K2Al2Si3O10 in #43; r2SCAN; net magnetization 0.0 μB per atom
Si: silicon with 1 As, 1 F and 2 H added, and 2 Si removed, structure 05b5b6; r2SCAN; relative energy (starting structure = 0) -2.01 eV
ErOsSi in #189; r2SCAN; formation enthalpy -0.7 eV per atom
+0.5% strained surface with H–Si(NH)–Si–OH dimers; VASP (PBE, initial state); N 1s core-level shift -0.29 eV; Si(2p) core-electron binding energy shift at the left atom 0.04 eV
ThSnBr6 in P42/m; r2SCAN+rVV10; formation enthalpy -1.5 eV per atom
Na2Th4P5 in P-3m1; r2SCAN+rVV10; net magnetization 0.0 μB per atom
LaThTe6 in #38; vdW-DF3-opt2; layer exfoliation energy 23.8 meV Å⁻²
TiNb5Ni2Si6 in #44; r2SCAN; volume per atom 15 Å³ per atom
NpBi2 in #11; r2SCAN; theoretical band-gap energy 0.0 eV
Ba2EuPt2 in #164; PBE; net magnetization 0.0 μB per atom
Sr2Pb5O12 in #12; r2SCAN+rVV10; ρ_calc 7.35 g cm⁻³; E_hull (compound itself excluded from the hull) 102 meV per atom; energy of cohesion 4.27 eV per atom
RbLiZnO2 in C2/c; r2SCAN; formation enthalpy -1.6 eV per atom
PdAgH in P4/mmm, (101) surface; r2SCAN; electron work function 4.9 eV
VNiPt7 in #149; r2SCAN; net magnetization 0.1 μB per atom
H3C–Si(O)(O)–O–Si–H dimers at −1.5% strain; VASP (PBE, initial state); Si(2p) core-electron binding energy shift at the right atom 0.49 eV
LaAuAs2 in #62; HSE06; theoretical band-gap energy 0.0 eV